Computed values

Compound & Functional & Result \\
\hline
AlGaN₂(100) [wurtzite (11-20)] covered by HfB₁₂(100) & r²SCAN+rVV10 & closest atomic contact across the interface 1.51 Å; interface dipole Δ 0.31 eV \\
LaScO₃(001) covered by LiTl(110) & r²SCAN+rVV10 & closest atomic contact across the interface 1.79 Å; interface dipole Δ 0.82 eV \\
I4/mmm WSi2(110) on P-3m1 Pr2O3(0001) & r²SCAN+rVV10 & closest atomic contact across the interface 1.77 Å; interface dipole Δ 1.61 eV \\
P6/mmm TiB2(10-12) on Fm-3m CrN(100) & r²SCAN+rVV10 & closest atomic contact across the interface 1.61 Å; interface dipole Δ -0.17 eV \\
BeO(101̄0) covered by TiAlN₂(110) [rock salt (100)] & r²SCAN+rVV10 & closest atomic contact across the interface 1.86 Å; interface dipole Δ -0.24 eV \\
hexagonal BN(0001) covered by Rh(110) & r²SCAN+rVV10 & closest atomic contact across the interface 2.29 Å; interface dipole Δ 0.95 eV \\
cubic ZrO₂(110) covered by Ni₂Si(001) & r²SCAN+rVV10 & closest atomic contact across the interface 1.75 Å; interface dipole Δ 1.86 eV \\
Rb₂Se(111) covered by fcc Co(111) & r²SCAN+rVV10 & closest atomic contact across the interface 3.28 Å; interface dipole Δ 2.32 eV \\
Sc₂O₂S(0001) covered by RuO₂(100) & r²SCAN+rVV10 & closest atomic contact across the interface 1.96 Å; interface dipole Δ 0.87 eV \\
SiO₂(110) [I4̄2d] covered by Sr(0001) & r²SCAN+rVV10 & closest atomic contact across the interface 2.32 Å \\
Im-3m Mo(110) on Pnma YScO3(100) & r²SCAN+rVV10 & closest atomic contact across the interface 2.22 Å; interface dipole Δ 1.96 eV \\
RbAu(110) covered by WSi₂(001) & r²SCAN+rVV10 & closest atomic contact across the interface 2.41 Å; interface dipole Δ 1.92 eV \\
HfSiO₄(100) covered by Nb₂B₃(010) & r²SCAN+rVV10 & closest atomic contact across the interface 2.33 Å; interface dipole Δ 0.50 eV \\
SrTa₂O₆(101) covered by Cr₂AlC(0001) & r²SCAN+rVV10 & closest atomic contact across the interface 1.84 Å; interface dipole Δ 2.32 eV \\
MgRh₂O₄(111) covered by Ti₂AlC(0001) & r²SCAN+rVV10 & closest atomic contact across the interface 1.95 Å; interface dipole Δ 2.65 eV \\
BaB₂Se₆(001) covered by ZrW₂(110) & r²SCAN+rVV10 & closest atomic contact across the interface 2.10 Å; interface dipole Δ 0.34 eV \\